{"compound": "tetragonal LaAuOSe", "space_group": "P4/nmm", "method": "PBEsol", "theoretical bandgap energy [eV]": 0.38}
{"compound": "monoclinic SnSi2Ge3", "space_group": "Cm", "system": "+2% (001) biaxial strain", "method": "PBEsol", "theoretical bandgap energy [eV]": 0.00}